DFT results

RuNi2Zn3 (P4/mmm) by GGA-PBEsol → formation energy from the elements -0.12 eV/atom
CaGa2SiP3N (Cm) by GGA-PBEsol → mean atomic volume 18.1 Å^3/atom
NaIn2GaF6 (Fm-3m) by r²SCAN → lattice parameter a 8.396 Å, ρ 4.897 g/cm^3, mean NN distance 2.158 Å, avg. distance from In to its 12 NNs 2.975 Å
CoNi3Ga4Ge4 (I-42m), -3.6% uniaxial strain along [110], other dimensions held by r²SCAN → DOS within ~0.4 eV of EF 0.437 states/eV per atom, energy relative to the unstrained structure 12.82 meV atom⁻¹, uniaxial stress σ (positive in tension) -8.047 GPa
rutile-type RuO2, +1.8% shear strain between [110] and [001] by r²SCAN (remark: doubtful: the average over energy may be far from the value at the Fermi level itself, and can even change the other way) → DOS within ~0.2 eV of EF 0.510 states/eV per atom
Rh2CdHg3 (Cmmm), -3% uniaxial strain along [010] by HISS+SOC → calculated energy gap 0.00 eV
Sc3Co6Cd2In (C2/m) by GGA-PBEsol → mean atomic volume 14.2 Å^3/atom
BeZnSi2Sb2P2 (C2) by LC-ωPBE → calculated energy gap 5.12 eV
CsKSb2O4 (C2) by optB86b-vdW (remark: doubtful: it includes the strain energy of another functional's geometry) → formation energy from the elements -1.66 eV/atom
Pt5S3Se5Te2 (P3m1) by HSE06+D3(BJ) (remark: doubtful: it relaxed to a cell whose proportions differ from the given one's by over 8%) → K0 69 GPa
MoPd4 (I4/m), +2% biaxial strain in the (001) plane by r2SCAN-L → DOS within ~0.2 eV of EF 0.835 states/eV per atom, energy relative to the unstrained structure 7.240 meV atom⁻¹, average in-plane stress (σxx + σyy)/2 (tensile > 0) 3.647 GPa
InAlPb2 (P4/mmm) by HSE (remark: doubtful: it relaxed to a cell whose proportions differ from the given one's by over 8%) → mean atomic volume 27.0 Å^3/atom